DFT results

## interstitial H in amorphous In-Sn oxide (In:Sn = 5:1), 155-atom sample no. 6, Fermi level at the conduction band minimum, against ½H2
HISS results
remark: a learned potential made the glass; not checked against measurements; includes a lasting rearrangement of the glass
formation energy E_f at the most favorable site for OH with two neighboring trapped electrons at charge -1: 0.61 eV

## amorphous indium silicon zinc oxide (In:Si:Zn = 3:1:2 in atomic ratio) with interstitial hydrogen, 145-atom cell, configuration 6, Fermi energy at the conduction band edge, ½H₂ reference
HSE06 (relaxed in HSE06) results
remark: a learned potential made the glass; not checked against measurements; includes a lasting rearrangement of the glass
formation energy E_f at the most favorable site for OH with two neighboring trapped electrons at charge -1: -0.30 eV

## amorphous indium tin zinc oxide (In:Sn:Zn = 3:1:2 in atomic ratio) with interstitial hydrogen, 145-atom cell, configuration 3, Fermi energy at the conduction band edge, ½H₂ reference
HSE06 (relaxed in HSE06) results
remark: a learned potential made the glass; not checked against measurements
formation energy at the most stable site in charge state +1: -1.29 eV
most-stable-site formation energy (charge -1, only hydridic H counted at -1): 1.16 eV
formation energy E_f at the most favorable site for OH with two neighboring trapped electrons at charge -1: 0.16 eV

## amorphous indium aluminum zinc oxide (In:Al:Zn = 3:1:2 in atomic ratio) with interstitial hydrogen, 154-atom cell, configuration 6, Fermi energy at the conduction band edge, ½H₂ reference
DFT (r2SCAN) results
remark: a learned potential made the glass; not checked against measurements
formation energy at the most stable site in charge state +1: -1.04 eV
most-stable-site formation energy (charge -1, only hydridic H counted at -1): 0.89 eV